RbLa2Mn2O7 [I4/mmm] by r²SCAN+U (remark: the magnetic order is undecided) -> magnetic moment 0.6 μB per atom